We ran SG4 on BaNiCu (P$\bar{6}$m2) and found that its resistivity times mean free path, ρλ (mean over directions) is 16.77 10⁻¹⁶ Ω m², its resistivity times mean free path, ρλ (in the basal plane) is 13.27 10⁻¹⁶ Ω m², its resistivity times mean free path, ρλ (along c) is 35.49 10⁻¹⁶ Ω m², its Poisson's ratio (Hill average) is 0.303, its longitudinal speed of sound in a polycrystal is 3.627 km/s and its transverse speed of sound in a polycrystal is 1.927 km/s.
We ran HISS+SOC on Cd$_{2}$Zn$_{3}$Se$_{3}$Te$_{2}$ (R3m) (under biaxial strain of -0.5% in the (11$\bar{2}$0) plane) and found that its theoretical band gap is 1.0 eV.
We ran hybrid DFT (HSE06) on SrPdBr$_{6}$ (R$\bar{3}$m) and found that its theoretical band gap is 1.1 eV.
When Sn$_{2}$Ge$_{5}$Si (P3m1) (uniaxially strained by -3% along [0001]) is calculated with PET-OMat-S (machine-learned potential) (remark: without LO-TO splitting), the highest zone-center phonon is 377 cm⁻¹.
When L12 Pt$_{3}$Al is calculated with hybrid DFT (HSE06), the volume is 15 Å³ per atom.
We ran r²SCAN+D3(BJ) on InGa$_{7}$Se$_{6}$S$_{2}$ (P3m1) (external pressure of 1.5 GPa) and found that its volume is 23 Å³ per atom.
When NaYIn$_{2}$Cl$_{6}$ (R3) is calculated with SevenNet-0 (machine-learned potential), the elastic constant C44 is 7.50 GPa, the Poisson's ratio (Hill average) is 0.345, the longitudinal speed of sound in a polycrystal is 2.885 km/s, the transverse speed of sound in a polycrystal is 1.403 km/s and the elastic Debye temperature is 150.4 K.
We ran SevenNet-l3i5 (machine-learned potential) on V$_{3}$GaO$_{8}$ (Cm) (-3.6% strain along [010], no Poisson relaxation) (remark: without LO-TO splitting) and found that its highest zone-center phonon is 886 cm⁻¹.